An O atom (neighbours Ga at 1.85 Å (which has 4 O), Ga at 1.88 Å (5 O), Zn at 1.94 Å (4 O)) in non-crystalline InGaZnO4 formed by cooling at 3 kelvin per picosecond (non-defective cell, melt-quench realization 1, spectrum broadened by 1 eV, photon energies calibrated using the experimental ZnO peak) was studied in r2SCAN with a full core hole (remark: not checked against measurements; a learned potential made the glass), where its peak cross-section of the O K-edge absorption (1st of 2 peaks) equals 1.31 Mb and its peak cross-section of the O K-edge absorption (2nd of 2 peaks) equals 0.39 Mb.